| Compound | Symmetry | Functional | Lowest q = 0 optical phonon frequency ν_opt (minus sign if imaginary) [cm^-1] |
|---|---|---|---|
| Co3Ag | Pmmm | PET-OMat-S (machine-learned potential) | 109.6 |